orthorhombic PbSSe (#31) | AM05 | average volume per atom 29.6 Å3/atom
cubic Ag5Ca (#216) | MS2 (remark: doubtful: it includes the strain energy of another functional's geometry) | enthalpy of formation -0.13 eV/atom
Cs2RbIr3S6 (Cm) | PET-MAD-S 1.6 (machine-learned potential) | isotropic shear modulus μ (Hill approximation) 39.02 GPa | isotropic Young's modulus in the Voigt–Reuss–Hill (VRH) scheme 99.03 GPa | highest phonon frequency at q = 0 for the cell used in the calculation 336.7 cm⁻¹ | mixing enthalpy with respect to R3m CsIrS2 and R3m RbIrS2 4.011 meV atom⁻¹ | ν_VRH 0.269 | polycrystalline longitudinal sound velocity 4.200 km/s
cubic Ca4Fe (#221), on the lattice of Ca4Pt | LDA | calculated Eg 0.00 eV